Calculated properties

compound	symmetry	case	theory	remark	result
MgO	Fm3̄m	[111] tensile deformation with full transverse and shear relaxation	PBEsol	past the first instability in r2SCAN	true axial stress σ_t under 32.5% tensile strain 70.0 GPa; true axial stress σ_t under 35% tensile strain 71.1 GPa; true axial stress σ_t under 37.5% tensile strain 72.0 GPa; true axial stress σ_t under 40% tensile strain 72.5 GPa; true axial stress σ_t under 42.5% tensile strain 72.2 GPa; true axial stress σ_t under 45% tensile strain 72.2 GPa
P at the bcc Mo Σ19(116)[11̄0] STGB	-	substituted for Mo, areal solute concentration 3.27 atoms/nm²	r2SCAN + Landauer transport	this method missed its lab check on pure metals' clean boundaries; may not be converged	excess specific resistance relative to the clean boundary 0.165 fΩ m²; resistance–area product (RA) 1.02 fΩ m²; mean electron reflectivity 55.7 %; Landauer conductance divided by cross-sectional area 0.5486 ×10¹⁵ S/m²
Ru adatom on the mixed Al/Ru-terminated Ru₂Al₃(112) surface (Os₂Al₃ structure)	-	ideal surface with the energetically preferred termination	PBEsol + transition-state theory with r2SCAN vibrations	the same calculation in r2SCAN missed its lab check on pure metals' adatoms; this ideal face wouldn't be stable in equilibrium; uses lower magnetic states in which it wasn't relaxed	log₁₀(D_∥ / cm² s⁻¹) of the defect at 300 °C, parallel to [1̄10] -14.5; log10 [δ_sD_s (cm³/s)] along [1̄10], 100 °C, stoichiometric compound -45.0; log10 [δ_sD_s (cm³/s)] along [1̄10], 300 °C, stoichiometric compound -32.9; log10 [δ_sD_s (cm³/s)] along [1̄10], 400 °C, stoichiometric compound -29.6
polar orthorhombic (Pca21) HfO2 with La on 6.25% of the cation sites and compensating vacancies on 1.56% of the O sites	-	(001) film at +1% biaxial strain, one quasi-random Hf30La2O63 cell, single domain, axis 1 the long one and 3 along the polarization as counted from fluorite	r2SCAN	not checked against measurements	elastic tensor component C11 274 GPa; elastic tensor component C22 361 GPa; elastic tensor component C33 361 GPa; elastic tensor component C23 114 GPa; elastic tensor component C13 79 GPa; elastic tensor component C12 97 GPa
2H-WSe₂	P6₃/mmc	lanthanum substituting for tungsten	r2SCAN+rVV10	the spin is unsure	La local moment for q = -2 (PAW sphere) 0.04 Bohr magnetons
a-InGaZnO (In:Ga:Zn = 1:1:4)	-	O atom (bonded to 1 In and 3 Zn; 3.83 Å from the defect) at interstitial H (charge +1; as a hydroxyl; nearest metals Zn at 2.3 Å, Ga at 2.5 Å, Zn at 2.5 Å, In at 2.6 Å and Zn at 2.9 Å)	r2SCAN	not checked against measurements; a learned potential made the glass; includes a lasting rearrangement of the glass; without the cell's charged background, about 0.2 eV higher per unit of positive charge; with the core hole its sign may differ	initial-state O 1s binding energy relative to the average for oxygen in the defect-free film 0.30 eV; change in the atom's initial-state O 1s binding energy on introducing the defect -0.04 eV
NiAl	Pm3̄m	interstitial sulfur diffusion	PBEsol + harmonic transition-state theory on rescaled r2SCAN geometries and vibrations	not checked against measurements; the small cell strains the saddle, raising its energy; most of the impurity would be trapped at vacancies, so a measured diffusivity would be lower	common logarithm of the diffusion constant in m² s⁻¹ at 100 °C -13.0; common logarithm of the diffusion constant in m² s⁻¹ at 400 °C -10.5; common logarithm of the diffusion constant in m² s⁻¹ at 800 °C -9.3; Arrhenius activation energy E_a of diffusion at 400 °C 0.42 eV; log₁₀[D₀/(m² s⁻¹)] at 400 °C -7.3
zinc-blende GeSi	F-43m	Zn on Si's site, ordered model, charge -2, no free-carrier scattering, 1e20 defects/cm³	HSE06 (partly with r2SCAN force constants) + T-matrix and Boltzmann transport	the same calculation in r2SCAN missed its lab check on dopants that give free carriers; the real, disordered material conducts heat much less well	mode-averaged phonon scattering rate at 0.5 THz due solely to defect-induced mass disorder 0.0025 ns⁻¹; mode-averaged phonon scattering rate at 1 THz due solely to defect-induced mass disorder 0.045 ns⁻¹; mode-averaged phonon scattering rate at 1.5 THz due solely to defect-induced mass disorder 0.29 ns⁻¹; mode-averaged phonon scattering rate at 2 THz due solely to defect-induced mass disorder 1.4 ns⁻¹; mode-averaged phonon scattering rate at 3 THz due solely to defect-induced mass disorder 16 ns⁻¹; mode-averaged phonon scattering rate at 4 THz due solely to defect-induced mass disorder 8.6 ns⁻¹